1. AgAl$_5$ (P4/mmm): DFT-HSE06 density of states N(E) averaged over approximately E$_F$ ± 0.4 eV 0.323 states/eV per atom
2. RuIr$_3$ (Pm$\bar{3}$m): DFT-r2SCAN density of states N(E) averaged over approximately E$_F$ ± 0.4 eV 0.857 states/eV per atom